Computed values

wurtzite BeO, $\mathrm{Rh_{Be}}$ center; DFT (r2SCAN); net atomic charge of Rh from Bader analysis, defect charge state +3 1.72 e; net atomic charge of Rh from Bader analysis, defect charge state +2 1.53 e; net atomic charge of Rh from Bader analysis, defect charge state +1 1.29 e; net atomic charge of Rh from Bader analysis, defect charge state 0 1.01 e; net atomic charge of Rh from Bader analysis, defect charge state -1 0.54 e; net atomic charge of Rh from Bader analysis, defect charge state -2 -0.09 e
InAl3P4 [P-43m], Rh on Al's site, an ordered alloy; DFT (r2SCAN) (remark: this charge state isn't settled); net atomic charge of Rh from Bader analysis, defect charge state 0 0.00 e; net atomic charge of Rh from Bader analysis, defect charge state -1 -0.02 e; net atomic charge of Rh from Bader analysis, defect charge state -2 -0.07 e